First-principles data

Within r2SCAN+rVV10, CsTlSnSe2 (#12) is found to have a first-neighbor distance r(Sn–Se) of 2.62 Å, a first-neighbor distance r(Tl–Se) of 2.97 Å and a first-neighbor distance r(Cs–Se) of 3.57 Å.
Within DFT (r2SCAN), the (310) surface of K3O(NO2) (I4cm) (ending in K over K2O2, from the bulk band edges) is found to have an ionization potential of 2.20 eV.